Q: What does r2SCAN+rVV10 give for a slab model of the tetragonal HfO2 (101) surface (P42/nmc, free-standing, 6 cation layers) (indexed on a 3.6 × 3.6 × 5.2 Å cell, with 2 H2O taken up on each face, doped with 2 N for O and 1 O vacancy per 45 Å² cell, dopants in the outermost cation layer at the face with the lower vacuum level before doping) (remark: this method missed its lab check; the doped film is only metastable)?
A: The seg. energy w.r.t. film centre (negative = favourable) is -1.062 eV per N.